Task: estimate the DFT-PBEsol result for a substitutional Hf dopant (HfNb) in Nb [Im$\bar{3}$m, No. 229] (remark: this method makes the host too soft in shear; a doubtful electronic state; this method missed its lab check).
Answer: slope of the defect formation energy versus biaxial strain in the (110) plane (tensile positive) -19 meV/% and formation energy change per unit tensile strain under [100] uniaxial stress -12 meV/%